Relaxed structures from a DFT study of one C atom on free-standing pristine monolayer h-BN

They can include metastable forms, forms that only their symmetry keeps from distorting, and reference structures, such as a clean host or a free molecule. Many lattices were held, and may come from another functional. Learned potentials proposed many of the starting structures, and made any amorphous part.

A sheet (36 B, 1 C and 36 N atoms, net moment 2 μB), relaxed in r2SCAN+rVV10:
73
Lattice="14.9898 0 0 -7.4949 12.9816 0 0 0 14" pbc="T T F"
N 1.251 0.747 6.119
N 3.748 0.742 6.089
N 6.245 0.741 6.068
N 8.742 0.741 6.075
N 11.239 0.742 6.104
N 13.737 0.747 6.131
B -0.001 1.466 6.122
B 2.502 1.467 6.095
B 4.997 1.463 6.073
B 7.494 1.463 6.068
B 9.99 1.463 6.085
B 12.486 1.467 6.108
N -0.001 2.905 6.093
N 2.498 2.907 6.076
N 4.996 2.905 6.064
N 7.494 2.905 6.064
N 9.991 2.905 6.075
N 12.489 2.907 6.086
B -1.251 3.627 6.084
B 1.249 3.627 6.079
B 3.748 3.627 6.066
B 6.245 3.626 6.062
B 8.742 3.626 6.067
B 11.24 3.627 6.076
N -1.25 5.068 6.068
N 1.248 5.068 6.065
N 3.746 5.068 6.061
N 6.244 5.068 6.063
N 8.743 5.068 6.066
N 11.241 5.068 6.065
B -2.5 5.789 6.066
B -0.001 5.79 6.064
B 2.497 5.789 6.062
B 4.995 5.788 6.065
B 7.494 5.788 6.071
B 9.992 5.788 6.067
N -2.5 7.232 6.063
N -0.001 7.232 6.059
N 2.497 7.232 6.064
N 4.994 7.23 6.075
N 7.494 7.23 6.088
N 9.993 7.23 6.073
B 6.243 7.947 6.096
B 8.745 7.947 6.095
B -3.748 7.952 6.074
B -1.25 7.953 6.062
B 1.248 7.953 6.063
B 3.746 7.952 6.077
N -3.749 9.396 6.085
N -1.251 9.395 6.064
N 1.248 9.395 6.068
N 3.747 9.396 6.092
N 6.242 9.39 6.125
N 8.746 9.39 6.123
B -4.995 10.115 6.116
B -2.499 10.117 6.075
B -0.001 10.116 6.066
B 2.496 10.117 6.083
B 4.993 10.115 6.123
N -4.992 11.559 6.118
N -2.497 11.559 6.074
N -0.001 11.559 6.068
N 2.495 11.559 6.086
N 4.989 11.559 6.13
B -3.742 12.282 6.094
B -1.249 12.281 6.069
B 1.246 12.281 6.077
B 3.74 12.282 6.107
B 7.494 10.081 6.193
B -6.216 12.299 6.186
B 6.213 12.299 6.195
N 7.494 11.56 6.254
C 7.49 11.554 7.941

A sheet (36 B, 1 C and 36 N atoms, net moment 2 μB), relaxed in r2SCAN+rVV10:
73
Lattice="14.9898 0 0 -7.4949 12.9816 0 0 0 14" pbc="T T F"
N 1.25 0.696 6.139
N 3.746 0.701 6.11
N 6.244 0.701 6.09
N 8.742 0.701 6.085
N 11.241 0.701 6.101
N 13.736 0.695 6.131
B 2.499 1.421 6.133
B 4.996 1.422 6.1
B 7.493 1.422 6.087
B 9.99 1.422 6.092
B 12.487 1.421 6.124
N 2.504 2.864 6.129
N 4.997 2.864 6.099
N 7.493 2.864 6.086
N 9.989 2.865 6.088
N 12.484 2.865 6.122
B 3.752 3.587 6.112
B 6.246 3.586 6.092
B 8.741 3.586 6.085
B 11.234 3.588 6.099
N -1.254 5.033 6.109
N 1.25 5.034 6.119
N 3.748 5.029 6.11
N 6.245 5.028 6.091
N 8.742 5.028 6.082
N 11.239 5.029 6.09
B 7.493 5.75 6.086
B -2.505 5.754 6.091
B -0.001 5.753 6.112
B 2.501 5.754 6.107
B 4.996 5.75 6.099
B 9.99 5.75 6.082
N -2.501 7.194 6.074
N -0.002 7.191 6.087
N 2.498 7.194 6.091
N 4.995 7.192 6.094
N 7.493 7.192 6.085
N 9.991 7.192 6.076
B -3.751 7.914 6.075
B -1.252 7.914 6.079
B 1.248 7.914 6.087
B 3.747 7.914 6.091
B 6.244 7.913 6.091
B 8.742 7.913 6.082
N -3.75 9.355 6.077
N -1.251 9.355 6.074
N 1.247 9.355 6.081
N 3.745 9.355 6.088
N 6.244 9.355 6.093
N 8.742 9.355 6.086
B -4.998 10.075 6.086
B -2.5 10.076 6.078
B -0.002 10.076 6.078
B 2.496 10.076 6.085
B 4.994 10.075 6.092
B 7.493 10.074 6.097
N -4.998 11.517 6.098
N -2.5 11.519 6.085
N -0.002 11.519 6.081
N 2.496 11.519 6.085
N 4.993 11.517 6.095
N 7.493 11.517 6.111
B -6.246 12.234 6.117
B -3.749 12.239 6.098
B -1.251 12.24 6.085
B 1.247 12.24 6.084
B 3.745 12.239 6.094
B 6.242 12.233 6.113
B -0.002 1.386 6.193
N -0.003 2.865 6.241
B -1.282 3.605 6.177
B 1.279 3.604 6.193
C 0.041 2.888 7.926

A sheet (36 B, 1 C and 36 N atoms, net moment 2 μB), relaxed in r2SCAN+rVV10:
73
Lattice="14.9898 0 0 -7.4949 12.9816 0 0 0 14" pbc="T T F"
N 8.743 5.049 6.05
N 3.752 0.721 6.13
N 6.247 0.721 6.08
N 8.743 0.721 6.056
N 11.239 0.721 6.066
N 13.733 0.721 6.119
B 5.002 1.444 6.101
B 7.496 1.443 6.065
B 9.991 1.443 6.058
B 12.484 1.444 6.089
N -0.004 2.89 6.12
N 2.5 2.89 6.127
N 4.997 2.886 6.093
N 7.494 2.885 6.06
N 9.992 2.885 6.054
N 12.489 2.886 6.082
B -1.255 3.611 6.091
B 1.248 3.609 6.118
B 3.751 3.611 6.1
B 6.246 3.607 6.07
B 8.743 3.607 6.053
B 11.24 3.607 6.061
N 1.248 5.048 6.086
N 6.245 5.049 6.06
N 11.241 5.049 6.052
N -1.251 5.05 6.068
N 3.747 5.05 6.077
B -2.501 5.77 6.057
B -0.002 5.77 6.071
B 2.498 5.77 6.074
B 4.996 5.77 6.064
B 7.494 5.769 6.054
B 9.991 5.769 6.05
N -2.5 7.212 6.052
N -0.001 7.212 6.058
N 2.497 7.212 6.059
N 4.995 7.212 6.057
N 7.494 7.211 6.058
N 9.992 7.212 6.054
B -3.749 7.932 6.058
B -1.25 7.933 6.055
B 1.248 7.933 6.057
B 3.746 7.933 6.058
B 6.244 7.932 6.061
B 8.743 7.931 6.066
N -3.748 9.374 6.071
N -1.25 9.376 6.059
N 1.248 9.376 6.051
N 3.746 9.376 6.057
N 6.244 9.374 6.071
N 8.743 9.374 6.086
B -4.996 10.091 6.095
B -2.499 10.096 6.074
B -0.001 10.097 6.058
B 2.497 10.097 6.055
B 4.995 10.096 6.071
B 7.492 10.091 6.094
N -4.995 11.534 6.127
N -2.5 11.54 6.092
N -0.001 11.539 6.061
N 2.497 11.539 6.056
N 4.996 11.539 6.082
N 7.491 11.534 6.124
B -3.746 12.259 6.124
B -1.249 12.261 6.078
B 1.248 12.26 6.057
B 3.745 12.26 6.069
B 6.241 12.259 6.116
B -0.033 1.461 6.19
B 2.528 1.46 6.198
B -6.247 12.224 6.194
N 1.247 0.721 6.259
C 1.244 0.726 7.95

A sheet (36 B, 1 C and 36 N atoms, net moment 2 μB), relaxed in r2SCAN+rVV10:
73
Lattice="14.9898 0 0 -7.4949 12.9816 0 0 0 14" pbc="T T F"
C 13.724 0.672 6.064
N 13.736 0.721 7.753
B 0.027 1.459 7.813
B 12.455 1.459 7.817
B 6.241 12.224 7.807
N 1.251 0.72 7.877
N 3.745 0.72 7.92
N 6.241 0.72 7.936
N 8.737 0.72 7.929
N 11.232 0.72 7.888
B 2.5 1.443 7.9
B 4.994 1.442 7.929
B 7.489 1.442 7.933
B 9.983 1.443 7.909
N -0.001 2.889 7.87
N 2.496 2.885 7.903
N 4.993 2.884 7.928
N 7.49 2.884 7.93
N 9.987 2.885 7.907
N 12.484 2.889 7.873
B -1.254 3.608 7.871
B 1.249 3.609 7.894
B 3.745 3.606 7.919
B 6.241 3.605 7.929
B 8.738 3.606 7.917
B 11.233 3.61 7.893
N -1.254 5.047 7.892
N 1.246 5.049 7.91
N 3.744 5.048 7.924
N 6.241 5.047 7.925
N 8.739 5.048 7.914
N 11.237 5.049 7.901
B -2.503 5.769 7.899
B -0.004 5.769 7.905
B 2.495 5.769 7.921
B 4.993 5.768 7.924
B 7.49 5.768 7.917
B 9.987 5.769 7.906
N -2.503 7.211 7.906
N -0.005 7.211 7.917
N 2.494 7.211 7.927
N 4.992 7.21 7.921
N 7.491 7.21 7.91
N 9.989 7.211 7.904
B -3.752 7.932 7.906
B -1.254 7.932 7.915
B 1.245 7.932 7.925
B 3.743 7.931 7.924
B 6.241 7.93 7.91
B 8.74 7.931 7.905
N -3.752 9.375 7.909
N -1.254 9.374 7.923
N 1.245 9.374 7.93
N 3.742 9.372 7.921
N 6.241 9.372 7.899
N 8.741 9.372 7.902
B -5.001 10.095 7.902
B -2.503 10.096 7.919
B -0.005 10.095 7.93
B 2.494 10.095 7.923
B 4.99 10.09 7.901
B 7.492 10.09 7.891
N -5.001 11.538 7.9
N -2.503 11.538 7.926
N -0.005 11.538 7.935
N 2.494 11.538 7.918
N 4.989 11.532 7.882
N 7.494 11.532 7.874
B -6.248 12.257 7.877
B -3.751 12.259 7.915
B -1.254 12.259 7.933
B 1.244 12.259 7.928
B 3.741 12.257 7.89
